Calculated properties

siloxane-bridged bare (0001) termination of α-quartz SiO$_{2}$, C atom (in C9H24HfN3; bonded to 3 H and N; one of 3 alike) of the adsorbed product of the step Hf(NEtMe)4 → Hf(NEtMe)3* + NEtMe*, coverage = 0.70/nm2 by HSE06 ΔSCF on r2SCAN+rVV10 geometries (remark: its lab check passed, but had no case like this; the product may have lower forms) → core-level C 1s binding energy (from the vacuum level of the adsorbate-free surface, calibrated to one measured line) 291.14 eV
pristine β-Si$_{3}$N$_{4}$(0001), C atom (in C4H10AlO; bonded to H, O and 2 C) of the adsorbed product of the step AlMe2(OiPr) → AlMe(OiPr)* + Me*, coverage = 0.67/nm2 by PBEsol ΔSCF on r2SCAN+rVV10 geometries (remark: its lab check passed, but had no case like this; the surface is metastable, as it has a lower form; the product may have lower forms) → core-level C 1s binding energy (from the vacuum level of the adsorbate-free surface, calibrated to one measured line) 292.52 eV
Al$_{2}$O$_{3}$(1-102) (α phase, clean surface), C atom (bonded to 2 C and N) of intact adsorbed aniline, coverage = 0.82/nm2 by PBEsol ΔSCF on r2SCAN+rVV10 geometries → core-level C 1s binding energy (from the vacuum level of the adsorbate-free surface, calibrated to one measured line) 291.55 eV
monoclinic HfO$_{2}$(001) after fluorination, with 7.6 F atoms/nm² in bridge sites, C atom (bonded to 3 H and Si; one of 3 alike) of intact adsorbed SiMe3Cl, coverage = 0.95/nm2 by r2SCAN ΔSCF on r2SCAN+rVV10 geometries (remark: its lab check passed, but had no case like this; one of several forms of this termination; the surface is metastable, as it has a lower form; at best metastable, as a reacted form is lower) → core-level C 1s binding energy (from the vacuum level of the adsorbate-free surface, calibrated to one measured line) 289.96 eV
hydroxylated monoclinic ZrO2(-111), with 4.5 bridging OH per nm², C atom (bonded to 3 H and C) of intact adsorbed BuPO3H2, coverage 0.75 per nm² by PBEsol ΔSCF on r2SCAN+rVV10 geometries (remark: its lab check passed, but had no case like this; at best metastable, as a reacted form is lower) → core-level C 1s binding energy (from the vacuum level of the adsorbate-free surface, calibrated to one measured line) 290.09 eV